Simulation summary

Task: estimate the LAK on r2SCAN geometries result for a Zn atom (bonded to 4 O; 2.41 Å from the defect) at interstitial H (charge +1; as a hydroxyl; nearest metals Zn at 2.2 Å, Zn at 2.4 Å, Zn at 2.4 Å, Ga at 2.6 Å and Zn at 2.8 Å) in amorphous In-Ga-Zn oxide (In:Ga:Zn = 1:3:6) (remark: such values missed their lab check; a learned potential made the glass; includes a lasting rearrangement of the glass).
Answer: ⁶⁷Zn quadrupole coupling constant (C_Q) 15.0 MHz

Q: What does ωB97M-V//ωB97X-D3(BJ) give for the gas-phase addition WO2Cl2 + N2H4 → WO(NH2NH)(OH)Cl2 (remark: not checked against measurements)?
A: The ΔH_rxn at 298 K is -64.3 kJ/mol, the ΔG of reaction at 100 °C and 1 bar is 0.9 kJ/mol, the ΔG of reaction at 200 °C and 1 bar is 18.2 kJ/mol, the ΔG of reaction at 300 °C and 1 bar is 35.2 kJ/mol and the ΔG of reaction at 400 °C and 1 bar is 51.8 kJ/mol.